DFT results

A neutral vacancy on the tungsten sublattice (V_W) (12-fold site) in a sheet of STeW (periodic cell with 36 atoms) was studied in HISS, where its calculated widest gap near the Fermi level equals 0.679 eV and its calculated gap between filled and empty levels equals 0.679 eV.